DFT results

r²SCAN+rVV10 predicts that monoclinic CoCrTe$_{4}$ in P2/m has a states at Fermi level with spin-orbit coupling of 0.50 per eV per atom.
DFT (r2SCAN) predicts that a rhombohedral Sr$_{5}$Al$_{9}$(01$\bar{1}$2) slab in R$\bar{3}$m (outermost layer Sr, subsurface Al and Sr) has a work function of 2.45 eV.
r²SCAN with HSE06 band edges gives a Sn$_{\mathrm{Cu}}$ center in velikite (Cu$_{2}$HgSnS$_{4}$) (remark: further charges may be stable) a zero phonon line (hole capture at charge +1) of 0.35 eV, a relaxation energy (hole capture at charge +1) of 0.15 eV, a mean phonon energy (hole capture at charge +1) of 14 meV, a lower bound on the Huang Rhys factor (hole capture at charge +1) of 10.8 and a classical barrier to nonradiative capture (hole capture at charge +1) of 0.07 eV.
DFT (r2SCAN) gives La$_{\mathrm{Hf}}$-Lu$_{\mathrm{Hf}}$ in baddeleyite-type hafnium oxide a lowest energy found relative to the nearest pair (charge -2, 4.54 Å apart) of -0.04 eV.
DFT (r2SCAN) predicts that the (10-10) surface of Ti2SnC MAX phase in P63/mmc (ending in Sn (out of Ti2Sn) over 2 Ti (out of Ti2Sn) and 2 C) has a tensile surface stress averaged over directions of 1.9 N/m.
r²SCAN+U predicts that a monoclinic ZnVP$_{2}$O$_{7}$(110) slab in P2$_{1}$/c (outermost layer O, subsurface O and ZnVO$_{5}$) has a surface energy of 0.82 J/m².
hybrid DFT (HSE06) gives Ga vacancy in Ga3AlN4 in P-43m (remark: further charges may be stable) a transition level above valence band (+3/+1) of 0.80 eV, a transition level below conduction band (+3/+1) of 2.83 eV, a transition level above valence band (+1/0) of 0.91 eV, a transition level below conduction band (+1/0) of 2.72 eV, a transition level above valence band (0/-1) of 1.70 eV and a transition level below conduction band (0/-1) of 1.93 eV.
r²SCAN with HSE06 band edges predicts that N on O's site in BiPO4 in P21/m (site 2e at 0.76 0.25 0.32) has an emission width at 300 K (electron capture at charge 0) of 0.76 eV.
DFT (r2SCAN) gives a disordered solid solution of Sr$_{0.333}$Ca$_{0.667}$Ta$_{2}$O$_{6}$ in Pnma a volume of 12.7 Å³ per atom.
DFT (r2SCAN) predicts that F$_{\mathrm{O}}$-Ga$_{\mathrm{Mg}}$ in rock-salt magnesium oxide has a binding energy (positive if they attract) (F_O(+1) + Ga_Mg(+1) → F_O–Ga_Mg(+2)) of -0.59 eV and a binding energy (positive if they attract) (F_O(+1) + Ga_Mg(-1) → F_O–Ga_Mg(0)) of 1.44 eV.
DFT (r2SCAN) predicts that a neutral In vacancy in Y3RhIn5 in P-62m (site 2d at 1/3 2/3 0.5, In-rich) has a unrelaxed formation energy of 1.88 eV and a change of net moment of 0.0 μB.
DFT (r2SCAN) predicts that a disordered solid solution of CaAlGa$_{3}$O$_{7}$ in C2/c has a volume of 13.2 Å³ per atom.
hybrid DFT (HSE06) gives a tetragonal AgBiCr$_{2}$O$_{8}$(112) slab in I$\bar{4}$ (outermost layer O, subsurface O and O, from the bulk band edges) an ionization potential of 7.84 eV.
DFT (r2SCAN) predicts that a monoclinic GdY$_{15}$O$_{24}$(110) slab in C2 (outermost layer YO$_{3}$, subsurface 2 Y and, on the other side, outermost layer YO$_{2}$, subsurface Y$_{2}$O$_{2}$, YO$_{2}$ and Y) has a mean surface energy of 1.34 J/m², a filled surface states above valence top of 0.28 eV, an empty surface states below conduction bottom of 0.70 eV and a mean tensile surface stress averaged over directions of 0.3 N/m.
hybrid DFT (HSE06) gives a Mg$_{\mathrm{As}}$ center in monoclinic arsenic triselenide (site 4e at 0.37 0.2 0.76) a transition level above valence band (+3/+2) of 0.06 eV, a transition level below conduction band (+3/+2) of 2.02 eV, a transition level above valence band (+2/+1) of 0.11 eV, a transition level below conduction band (+2/+1) of 1.96 eV, a transition level above valence band (+1/-1) of 0.70 eV and a transition level below conduction band (+1/-1) of 1.38 eV.
hybrid DFT (HSE06) gives Al$_{\mathrm{Hf}}$-La$_{\mathrm{Zr}}$ in monoclinic HZO in Pc (an ordered alloy) (remark: Al_Hf–La_Zr(0) can rearrange into a lower defect; the host may rearrange around Al_Hf–La_Zr(0); Al_Hf–La_Zr can rearrange into a lower defect) a binding energy (positive if they attract) (Al_Hf(0) + La_Zr(0) → Al_Hf–La_Zr(0)) of 1.44 eV.
hybrid DFT (HSE06) predicts that an orthorhombic GaIrS(011) slab in Pmn2$_{1}$ (outermost layer half a plane of Ga, subsurface S and Ir, from the bulk band edges) has an ionization potential of 5.89 eV.
r²SCAN+rVV10 with HSE06 band edges gives a Se$_{\mathrm{As}}$ center in orthorhombic CsAsSe$_{2}$ in Pbca (in the growth that favours it most) a formation energy with Fermi level in mid gap of 0.72 eV.
DFT (r2SCAN) gives a neutral V$_{\mathrm{Zr}}$ center in o-zirconium(IV) nitride (site 4c at 0.23 0.25 0.85, Zr-rich) a change of net moment of 0.0 μB.
DFT (r2SCAN) predicts that a self-trapped hole polaron in monoclinic NaBS$_{2}$O$_{8}$ in P2/c has a trapping energy of 1.14 eV, a level above valence band of 2.77 eV and a distortion energy of 1.63 eV.
r²SCAN with HSE06 band edges predicts that N vacancy in MgSnN2 in Pna21 (site 4a at 0.09 0.13 0.38) has a unpaired electrons (charge +2) of 1, a unpaired electrons (charge +1) of 0.00 and a unpaired electrons (charge 0) of 1.
DFT (r2SCAN) gives trigonal LaYRu$_{2}$Ga$_{2}$ in P$\bar{3}$m1 a volume of 20.9 Å³ per atom.
DD-RSH-CAM gives Li on Zn's site in ZnIn2SnP4 in I-42m a transition level above valence band (0/-1) of 0.03 eV and a transition level below conduction band (0/-1) of 1.49 eV.
r²SCAN with HSE06 band edges predicts that a Te$_{\mathrm{i}}$ center in monoclinic MgTeO$_{4}$ in P2/c (in equilibrium with the phases into which the crystal would decompose) has a formation energy with Fermi level at valence band top (charge +4) of -3.16 eV, a formation energy with Fermi level at valence band top (charge +2) of 1.42 eV, a formation energy with Fermi level at valence band top (charge +1) of 4.81 eV and a formation energy with Fermi level at valence band top (charge 0) of 8.37 eV.
DFT (r2SCAN) predicts that a trigonal Pd$_{25}$Ge$_{9}$(0001) slab in P$\bar{3}$ (outermost layer 3 Pd, subsurface Ge) has a work function of 4.49 eV.
r²SCAN+rVV10 gives a tetragonal carbon dioxide(001) slab in P4$_{2}$/mnm (outermost layer half a plane of CO$_{2}$, subsurface CO$_{2}$, from the bulk band edges) an electron affinity of 1.44 eV.
DFT (r2SCAN) gives the (111) surface of GdBe13 in Fm-3c (ending in half a plane of Be over half a plane of Be, half a plane of Be and 3 Be) a tensile surface stress averaged over directions of 0.9 N/m.
DFT (r2SCAN) predicts that the (010) facet of triclinic RbZn$_{2}$(HPO$_{4}$)(PO$_{4}$) in P$\bar{1}$ (outermost layer H, subsurface ZnO$_{2}$) has a filled surface states above valence top of 0.19 eV and a tensile surface stress averaged over directions of 0.2 N/m.
r²SCAN with HSE06 band edges gives Pt on Ta's site in Ta2Pt3Se8 in Pbam a zero phonon line (electron capture at charge +1) of 0.65 eV, a relaxation energy (electron capture at charge +1) of 0.26 eV, a mean phonon energy (electron capture at charge +1) of 10 meV, a lower bound on the Huang Rhys factor (electron capture at charge +1) of 26.7, a classical barrier to nonradiative capture (electron capture at charge +1) of 0.15 eV and an emission peak if radiative (electron capture at charge +1) of 0.39 eV.
r²SCAN+rVV10 with HSE06 band edges gives a N$_{\mathrm{Si}}$ center in orthorhombic antiperovskite Sr$_{3}$SiO (in the growth that favours it most) a formation energy with Fermi level at valence band top (charge +1) of 1.73 eV, a formation energy with Fermi level at valence band top (charge 0) of 2.10 eV and a formation energy with Fermi level at valence band top (charge -1) of 2.87 eV.
hybrid DFT (HSE06) predicts that a Ta$_{\mathrm{i}}$ center in trigonal Ba$_{5}$Ta$_{4}$O$_{15}$ in P$\bar{3}$m1 (remark: further charges may be stable) has a transition level above valence band (+5/+3) of 3.32 eV and a transition level below conduction band (+5/+3) of 1.21 eV.
DFT (r2SCAN) gives the (01-12) surface of Sc4Ir3Zn in R-3m (ending in 2 Sc over 2 Ir and, on the other side, ending in IrZn over 2 Sc) a mean surface energy of 1.91 J/m² and a mean tensile surface stress averaged over directions of 2.0 N/m.